Computed values

## Rh2CuSn in I4/mmm, #139
LDA results
electronic density of states near the Fermi level (within about 0.4 eV): 0.491 states/eV per atom

## Ag2ZnSiS2Se2 in Fmm2, #42
r2SCAN results
lowest zone-centre optic mode frequency (negative when imaginary): 40.14 cm⁻¹

## ordered Rb0.5K0.5CaP in P4mm, #99
r2SCAN results
directional harmonic mean hole mass ⟨1/m_h*⟩⁻¹: 1.104 m₀

## Ta3C2 in R-3m, #166
PBEsol results
mean atomic volume: 12.5 Å3/atom

## CsRbAuF6 in Cm, +1% biaxial strain in the (010) plane
PET-MAD-S 1.6 (machine-learned potential) results
remark: without LO-TO splitting
top zone-centre optical mode: 576 cm⁻¹

## WCo2Cu in I4/mmm, #139
r2SCAN results
E_f: 0.18 eV per atom

## BaGeO3 in R-3, +1% biaxial strain in the (11-20) plane
PBEsol results
lowest zone-centre optic mode frequency (negative when imaginary): 88.53 cm⁻¹
average ε_∞: 4.211
polarization-averaged long-wavelength refractive index: 2.052
experiment: unstrained BaGeO3 (hexagonal): refractive index 1.726 (at 589 nm, greatest principal value)

## AlB2-type scandium diboride
HSEsol results
electronic density of states near the Fermi level (within about 0.4 eV): 0.226 states/eV per atom

## ordered KSrAs0.5P0.5 in P-4m2, #115
PBEsol results
lowest zone-centre optic mode frequency (negative when imaginary): 70.00 cm⁻¹

## Ti4InN2S in P-6m2
PBEsol results
ρ(300 K): 26.7 micro-ohm cm

## WGe2 in I4/mmm, -1% biaxial strain in the (001) plane
WC+SOC results
electronic density of states near the Fermi level (within about 0.2 eV): 0.294 states/eV per atom
mean carrier speed at the Fermi energy: 4.544 10⁵ m/s

## Ag2NiAl3 in P4/mmm, #123
HSE12s results
mean atomic volume: 14.9 Å3/atom

## YLuCuO2 in I4mm
PBEsol results
electronic density of states near the Fermi level (within about 0.2 eV): 0.213 states/eV per atom
shear modulus (VRH average): 30.92 GPa
E_VRH: 82.76 GPa
elastic stiffness c11: 151.1 GPa
elastic stiffness c12: 77.62 GPa
elastic stiffness c13: 44.32 GPa

## Ta3Sn in Cmcm
PET-OMat-S (machine-learned potential) results
lowest zone-centre optic mode frequency (negative when imaginary): -71.98 cm⁻¹

## Mg3ZnSTe3 in R3m
PBEsol results
E_f: -0.81 eV per atom

## V4NbC4 in I4/m, #87
r2SCAN results
remark: without LO-TO splitting
top zone-centre optical mode: 708 cm⁻¹

## Hf4PtPd in P4/mmm, #123, +2.4% uniaxial strain along [001], other dimensions held
r2SCAN results
average nearest-neighbor distance: 2.894 Å
min. Pd–1NN distance: 2.905 Å
largest Pd–ligand distance in the first coordination shell: 2.905 Å

## ScPtP in F-43m, #216
WC results
shear modulus (VRH average): 47.22 GPa
E_VRH: 127.3 GPa
elastic stiffness c11: 182.2 GPa
elastic stiffness c12: 117.9 GPa
elastic stiffness c44: 61.13 GPa

## RbSnInBr2Cl4 in C2, #5
PBEsol results
average ε_∞: 3.257
polarization-averaged long-wavelength refractive index: 1.805

## Ru2TiMoSi4 in Pm, #6
MACE-MPA-0 (machine-learned potential) results
mean atomic volume: 13.6 Å3/atom

## ordered In0.625Al0.375N in Cm, #8
HISS results
theoretical bandgap: 2.43 eV

## Hf2InAlC in P4/mmm, #123
LDA results
theoretical bandgap: 0.00 eV

## HgCu3S3Te in R3m, #160
HSE06 results
electronic density of states near the Fermi level (within about 0.2 eV): 0.613 states/eV per atom

## GaAl4As4Bi in I-4m2, #119
PET-OMat-S (machine-learned potential) results
mean atomic volume: 25.4 Å3/atom

## BaNiO2 in Cmcm, #63, +2.4% shear strain between [001] and [010]
HSE06 results
theoretical bandgap: 2.77 eV

## Mg4Cd2TeSe5 in P1, #1
PBEsol results
longitudinal acoustic velocity (polycrystalline average): 3.958 km/s
transverse acoustic velocity v_T in polycrystalline form: 1.856 km/s
elastic-constant Debye temperature T_D: 205.3 K

## NaLiSc2Se4 in I-4
DD-RSH-CAM results
theoretical bandgap: 4.30 eV

## BiTeS2 in C2, #5
rVV10 results
mean atomic volume: 30.6 Å3/atom

## Ba2SrNP in P4/mmm, #123
PET-MAD-S 1.6+D3(BJ) (machine-learned potential) results
elastic stiffness c44: 28.57 GPa
Poisson's ratio (Voigt–Reuss–Hill average): 0.244
longitudinal acoustic velocity (polycrystalline average): 4.385 km/s
transverse acoustic velocity v_T in polycrystalline form: 2.552 km/s
elastic-constant Debye temperature T_D: 276.3 K

## InSbSe2 in P4/mmm
MS-B86bl results
remark: doubtful
E_f: -0.16 eV per atom

## Li2HgBr2I2 in P1
HSE03+SOC results
mean atomic volume: 34.1 Å3/atom

## α-diplatinum silicide, -2.4% biaxial strain in the (100) plane
r2SCAN results
lowest zone-centre optic mode frequency (negative when imaginary): 153.3 cm⁻¹